Calculated properties

| Compound | Space group | System | Theory | Spin density integrated over the atom's Voronoi cell [electrons] |
|---|---|---|---|---|
| 4H-silicon carbide | #186 | carbon–fluorine complex (C_i–F_i), 4H polytype, charge -2, spin 1/2, about Cs symmetry, nucleus: C with 1 C at 1.45 Å and 3 Si at 1.80 to 1.93 Å, part of the defect and with the most spin, mean of 2 alike | r²SCAN on HSE06 geometries | 0.283 |
| c-silicon | - | iron interstitial (Fe_i), charge +1, spin 3/2, about C3v symmetry, nucleus: Fe with 10 Si at 2.42 to 2.80 Å, part of the defect and with the most spin | r²SCAN on HSE06 geometries | 2.556 |